Computed values

amorphous InGaZnO₄ with a low mass density of 5.24 g cm⁻³, O atom (bonded to 2 Ga and 1 Zn; 3.91 Å from the defect) at interstitial H (charge +1; as a hydroxyl; nearest metals Zn at 2.5 Å, In at 2.7 Å, Ga at 3.2 Å, Ga at 3.4 Å and Zn at 3.5 Å) / r²SCAN (remark: not checked against measurements; a learned potential made the glass; without the cell's charged background, about 0.2 eV higher per unit of positive charge; with the core hole its sign may differ) / initial-state O 1s core-level shift (CLS) from the mean O binding energy in the defect-free film 0.45 eV / O 1s binding energy shift in the initial-state approximation, relative to the same atom without the defect 0.49 eV
Si₃N₄, PKA on the Si sublattice, β-Si₃N₄ type, single 56.3 eV recoil event from a site 4-fold coordinated by N, 182-atom simulation cell at 0 K, initial velocity along [-0.23 -0.31 0.54 1], 41° from head-on with a bonded atom, N lying 3.8 Å along the initial line of flight and 0.8 Å off it / r2SCAN molecular dynamics / time to peak potential energy 60.9 fs / PKA displacement at the potential energy maximum 3.70 angstrom / minimum N–N distance reached in the cell 2.09 angstrom / minimum N–Si pair separation r_min attained in the simulation box 1.31 angstrom / minimum Si–Si distance reached in the cell 1.57 angstrom
H-covered Si(110), reaction SiCl2(g) + H* → SiHCl2* (insertion in a surface bond) at a surface Si atom, 1.25 nm² cell / transition-state theory on ωB97M-V//r2SCAN+rVV10 (remark: not checked against measurements) / log10 of the rate constant in s⁻¹ from the adsorbed state at 800 °C 8.5 / log10 of the rate constant in s⁻¹ from the adsorbed state at 1000 °C 9.1
SiMe3F adsorbed on hydroxylated anatase TiO2(001), with 4.7 terminal OH per nm², molecular adsorption, coverage 0.78 nm⁻² / r2SCAN+rVV10 (remark: the real surface's reconstruction is left out) / deformation energy of the substrate 0.02 eV / E(adsorbate in adsorbed geometry) − E(relaxed free adsorbate) 0.04 eV / ΔE_int of the deformed adsorbate and slab -0.66 eV / ΔEc,nl on adsorption (nonlocal dispersion term) -0.28 eV
Pt(CH₂CHCH₂)₂ + AlCl₃ → Pt(CH₂CHCH₂)Cl + Al(CH₂CHCH₂)Cl₂ TS (ligand exchange, gas phase), step 1 of the 2-step path with 2S+1 = 1 / ωB97X-D3(BJ) / Pt-C internuclear distance for the bond broken in going from reactants to products 2.15 angstrom / Pt-C Mayer bond order (bond broken by the reaction) 1.17 / Al-Cl internuclear distance for the bond broken in going from reactants to products 2.18 angstrom / Al-Cl Mayer bond order (bond broken by the reaction) 0.92 / Pt-Cl bond distance (bond that forms during the reaction) 2.83 angstrom / Pt-Cl Mayer bond order (bond formed by the reaction) 0.20
breakdown of CHCHCCHCHC already adsorbed on cobalt (0001) into CCHCHC* and C₂H₂* / rev-vdW-DF2 / stretched C–C distance of the dissociating bond in the transition state 2.35 angstrom / imaginary frequency of the transition state (magnitude, rigid slab) 91 cm⁻¹ / net Bader charge of the adsorbate at the transition state -1.65 e / ΔE_ZPE‡ for the forward reaction -0.05 eV
iPrOH adsorbed on bare β-Ga2O3(010), molecular adsorption, coverage 0.73 nm⁻² / r2SCAN+rVV10 (remark: the surface is metastable, as it has a lower form) / d_min(O_ads-Ga_surf) 1.94 angstrom / d_min(H···O) of O-H···O hydrogen bonds, adsorbate H to acceptor 1.50 angstrom / largest-magnitude change in O-H bond length on adsorption (signed) 0.083 angstrom / largest-magnitude change in C-O bond length on adsorption (signed) 0.034 angstrom
second transition state in the aqueous cleavage of the Hf-N bond of Hf(NH2)3-NHHf(NH2)3 (a cluster model of a nitrogen-rich nitride of Hf) by HF with H3O⁺, 3 further explicit waters, etchant at 1 mol/L, its parts already together, a path on which the metal first binds the new group; at this point: Hf-N breaks / ωB97M-V/SMD//B3LYP-D4 / Hf–N(leaving group) Wiberg bond index 0.09 / IAO-derived charge of the hafnium center 1.72 e / intrinsic atomic orbital (IAO) charge of the departing nitrogen -0.98 e